DFT results

formula; method; remark; result
a-AlBO3/GaN insulator-semiconductor interface; r2SCAN with hybrid band edges; "a learned potential made the glass; this method failed a lab check: barrier for electrons"; electron barrier 3.59 eV
InGaAs2(110)/Li interface; r2SCAN with HSE06 band edges; "this method failed a lab check: a barrier's change between two contacts on one III–V crystal; this method failed a lab check: a barrier's change between two nitrides or other such compounds on Si or Ge"; "electron barrier -0.77 eV; hole barrier 1.29 eV"
Ni(001)/LiTaO3(10−10) interface; r2SCAN+rVV10 with HSE06 band edges; -; electron barrier 1.61 eV
InP(001)/Ni3B interface; r2SCAN with HSE06 band edges; this method failed its lab check; "electron barrier 0.40 eV; hole barrier 0.94 eV"